crystal, space group, system, theory, result, lab value
NbSiC2, P3m1, -2.4% biaxial strain in the (0001) plane, PBE, a-axis lattice constant 3.141 angstrom; length of lattice vector c 11.19 angstrom; crystallographic density Dx 5.040 g cm⁻³; mean nearest-neighbour distance 1.956 angstrom; minimum distance from C to its nearest neighbors 1.900 angstrom; distance from C to its farthest first-shell neighbor 2.078 angstrom, -
AgSbSe2, "P4/mmm, tetragonal", "ε_[110] = +0.75%, uniaxial", r²SCAN, a-axis lattice constant 4.101 angstrom; length of lattice vector c 5.615 angstrom; crystallographic density Dx 6.815 g cm⁻³; mean nearest-neighbour distance 2.807 angstrom; minimum distance from Ag to its nearest neighbors 2.807 angstrom; distance from Ag to its farthest first-shell neighbor 2.913 angstrom, "unstrained AgSbSe2 (halite, Fm-3m): density = 6.6 g/cm³"